First-principles data

A Zn atom (bonded to 4 O; 3.72 Å from the defect) at an O vacancy (charge 0; the missing O was bonded to 1 Ga and 2 Zn; nearest metals Ga at 1.6 Å, Zn at 1.7 Å, Zn at 2.1 Å, Zn at 2.9 Å and Ga at 3.0 Å) in reduced-density amorphous InGaZnO4 (ρ = 5.24 g cm⁻³) was studied in HSE06 on r2SCAN geometries (remark: such values missed their lab check; a learned potential made the glass; includes a lasting rearrangement of the glass), where its QCC C_Q for Zn-67 equals 24.4 MHz.